Computed values

When the zinc–gallium complex (ZnGa–GaAs) in zinc blende AsGa (charge 0, spin 1/2, about Cs symmetry, nucleus: As with 4 Ga at 2.45 to 2.46 Å, 4.02 Å from the atom with the most spin, mean of 2 alike) is calculated with PBEsol on HSE06 geometries (remark: probably depends on the cell's size; the sign means little, as η is near 1), the quadrupole coupling eQVzz/h of ⁷⁵As is 13.5 MHz.